- Al2Au (Fm-3m, No. 225), diffusion of interstitial Br, P_HBr = P_H2 = 1 bar, hypothetical dilute solution with compound formation suppressed: r²SCAN+rVV10 + harmonic transition-state theory on rescaled r²SCAN geometries and vibrations (remark: not checked against measurements; the lowest interstitial has a host atom off its site, which may take a high barrier to reach; in the undisturbed crystal it would dissolve less, bind to vacancies much more strongly and perhaps move faster; the barrier differs much at the rougher settings that chose the path; reaching this path from the most stable site may cost more) log10 of the permeability in atoms/(m s) (100 °C) -38.5, log10 of the permeability in atoms/(m s) (400 °C) -13.6, log10 of the permeability in atoms/(m s) (800 °C) -2.0
- amorphous In-Ga oxide (In:Ga = 1:1), O atom (bonded to 3 In and 1 Ga; 3.95 Å from the defect) at an O vacancy holding one H (charge +1; as H on metal; the missing O was bonded to 1 In and 2 Ga; nearest metals Ga at 1.9 Å, In at 2.2 Å, Ga at 2.4 Å, Ga at 2.9 Å and Ga at 3.5 Å): LAK on r²SCAN geometries (remark: such values missed their lab check; a learned potential made the glass) quadrupole coupling C_Q of ¹⁷O -1.54 MHz